DFT results

Nb vacancy (V_Nb) diffusion in niobium metal (path: a nearest-neighbour hop) was studied in PBEsol (remark: this method makes the host too soft in shear; an unconfirmed saddle; this method missed its lab check), where its rate of change of the diffusion barrier with equibiaxial tensile strain in the (110) plane, lowest value over orientations equals -72 meV/%, its maximum ∂Em/∂ε_biax over orientations, (110) plane, tensile strain positive equals 74 meV/% and its strain sensitivity of the diffusion (migration) barrier, ∂Em/∂ε, uniaxial stress along [100], tension positive equals 0 meV/%.